{"compound": "Hf-site Zn near the a-HfO2/a-InGaZnO4 interface", "system": "z = 1.3 Å into a-HfO2 (z = 0 at interface 2), bonding neighbors: 6 O", "method": "HISS", "remark": "one site in one model; a metastable level in HSE06; the same calculation in HSE06 missed its lab check", "(-1/-2) charge transition level above the VBM of amorphous InGaZnO4 [eV]": 2.41}
{"compound": "O-site C near the a-SiO2/a-InGaZnO4 interface", "system": "z = 1.7 Å into amorphous InGaZnO4, with z = 0 at interface 1", "method": "HSE06", "remark": "one site in one model; one charge is only metastable; includes a wider rearrangement of the stack; an unsure charge correction; this method missed its lab check", "(+4/+3) charge transition level above the VBM of amorphous InGaZnO4 [eV]": 4.10}
{"compound": "O-site N near the a-Al2O3/a-InGaZnO4 interface", "system": "z = 2.5 Å into amorphous InGaZnO4, with z = 0 at interface 1", "method": "TASK", "remark": "one site in one model; includes a wider rearrangement of the stack; the same calculation in HSE06 missed its lab check", "(+5/-1) charge transition level above the VBM of amorphous InGaZnO4 [eV]": 1.13}